At the MACE-MPA-0 (machine-learned potential) level, a two-dimensional crystal of Ti2Sn2S4TeSe3 shows an energy of mixing from TiSnS2Se2 and TiSnS2Te2 as such sheets of 5.382 meV/atom.